First-principles data

Within r²SCAN, hexagonal Gd2O3 in P-3m1 is found to have a highest zone-centre vibration of the computed cell of 582.7 cm⁻¹ and a largest spin moment on one atom of 6.837 μB.
As measured, CdCr2Se4 (Fd-3m) has a = 10.755 Å (spinel) and a density of 5.675 g/cm³ (spinel, 298 K). spinel CdCr2Se4 in Fd-3m was studied in GGA-PBEsol, where its lattice constant a equals 10.69 Å, its density equals 5.795 g/cm³ and its mean distance to the nearest neighbour equals 2.529 Å.
Within MACE-MPA-0 (machine-learned potential), orthorhombic MnSnBi in Fmmm is found to have a shear modulus (Hill average) of 32.10 GPa, a Young's modulus (Hill average) of 79.97 GPa, a Poisson's ratio (Hill average) of 0.246, a longitudinal speed of sound in a polycrystal of 3.169 km/s, a transverse speed of sound in a polycrystal of 1.840 km/s and an elastic Debye temperature of 215.8 K.
Within GGA-PBEsol, CoAl2 in P-3m1 is found to have a bulk modulus of 124 GPa.